formula; symmetry; case; method; result
Heusler Ni2MnIn; -; (001)-plane biaxial strain: -0.8%; PET-OMat-S (machine-learned potential); "strain energy -0.105 meV/atom; avg. in-plane stress (+ = tension) 0.142 GPa"
SnSi7; P3m1; (0001)-plane biaxial strain: -1%; PET-MAD-S 1.6 (machine-learned potential); "strain energy 2.464 meV/atom; avg. in-plane stress (+ = tension) -1.829 GPa"
RuNiSi2; P21; -1% uniaxial strain along [010]; r2SCAN; "strain energy 0.909 meV/atom; axial stress under uniaxial loading (tensile positive) -2.395 GPa"
lanthanum yttrium oxide; P3m1; ε_[1-100] = -1.5%, uniaxial; MACE-MPA-0 (machine-learned potential); "strain energy -0.193 meV/atom; axial stress under uniaxial loading (tensile positive) 0.003 GPa"
InGaAlN3; Cm; (010)-plane biaxial strain: +1.2%; PET-OMat-S (machine-learned potential); "strain energy 3.785 meV/atom; avg. in-plane stress (+ = tension) 3.858 GPa"
Ba2CaTi3O9; Cmmm; +1.2% shear strain between [001] and [100]; rigid-ion Morse (force field); "strain energy 0.695 meV/atom; shear stress τ 1.503 GPa"
KScO2; R-3m; ε_[1-100] = -3%, uniaxial; PET-MAD-S 1.6 (machine-learned potential); "strain energy 7.907 meV/atom; axial stress under uniaxial loading (tensile positive) -6.240 GPa"
Ti5CN4; Immm; uniaxial strain ∥ [001]: -2.4%, transverse dimensions constant; CHGNet 0.3.0 (machine-learned potential); "strain energy 6.628 meV/atom; axial stress under uniaxial loading (tensile positive) -9.342 GPa"
natrite (sodium carbonate); -; (001)-plane biaxial strain: +1.5%; PET-OMat-S+D3(BJ) (machine-learned potential); "strain energy 1.835 meV/atom; avg. in-plane stress (+ = tension) 1.710 GPa"
beta-nickel monoaluminide; -; ε_[111] = -1%, uniaxial; EAM (force field); "strain energy 0.710 meV/atom; axial stress under uniaxial loading (tensile positive) -1.741 GPa"
WMoN2; Imm2; biaxially strained by +3.6% in the (001) plane, cell otherwise fixed; PET-OMat-S (machine-learned potential); "strain energy 64.20 meV/atom; avg. in-plane stress (+ = tension) 25.64 GPa"
molybdenum trioxide; Cmcm; biaxially strained by -2.4% in the (010) plane, cell otherwise fixed; rev-vdW-DF2; "strain energy 21.05 meV/atom; avg. in-plane stress (+ = tension) -10.84 GPa"
In2Ga3P4As; Imm2; +0.8% biaxial strain in the (010) plane; PET-OMat-S+D3(BJ) (machine-learned potential); "strain energy 1.376 meV/atom; avg. in-plane stress (+ = tension) 1.172 GPa"
Fe3Co4; R-3m; ε_[11-20] = +1.6%, uniaxial; SevenNet-0 (machine-learned potential); "strain energy 1.326 meV/atom; axial stress under uniaxial loading (tensile positive) 2.399 GPa"
titanium orthosilicate; Cmmm; (001)-plane biaxial strain: +3%; PET-MAD-S 1.6 (machine-learned potential); "strain energy 20.79 meV/atom; avg. in-plane stress (+ = tension) 11.40 GPa"
Fe2CoPtNi4; Pmm2; ε_[010] = +1.5%, uniaxial; MACE-MPA-0 (machine-learned potential); "strain energy 1.631 meV/atom; axial stress under uniaxial loading (tensile positive) 2.952 GPa"
antifluorite lithium selenide; -; (110)-plane biaxial strain: +1.5%; PBEsol; "strain energy 1.879 meV/atom; avg. in-plane stress (+ = tension) 1.147 GPa"
PZT 50/50; Pmm2; (001)-plane biaxial strain: -0.75%; PBEsol; "strain energy 0.822 meV/atom; avg. in-plane stress (+ = tension) -1.233 GPa"
Si4GeC3; Cm; ε_[010] = +1.5%, uniaxial; MACE-MPA-0 (machine-learned potential); "strain energy 1.874 meV/atom; axial stress under uniaxial loading (tensile positive) 3.084 GPa"
CaB6; Pm-3m; -0.75% uniaxial strain along [001]; r2SCAN; "strain energy 0.859 meV/atom; axial stress under uniaxial loading (tensile positive) -3.318 GPa"
Na6Cl5Br; Cmmm; (010)-plane biaxial strain: -1%; PBE; "strain energy 1.141 meV/atom; avg. in-plane stress (+ = tension) -0.569 GPa"
CaMgFeH6; F-43m; +1.5% biaxial strain in the (110) plane, other dimensions held; SevenNet-0 (machine-learned potential); "strain energy 0.372 meV/atom; avg. in-plane stress (+ = tension) 1.641 GPa"
B2 HfRu; -; (110)-plane biaxial strain: -3%; MACE-MPA-0 (machine-learned potential); "strain energy 32.90 meV/atom; avg. in-plane stress (+ = tension) -10.74 GPa"
antifluorite Na2S; Fm-3m; -0.8% biaxial strain in the (001) plane; RPBE; "strain energy 0.576 meV/atom; avg. in-plane stress (+ = tension) -0.460 GPa"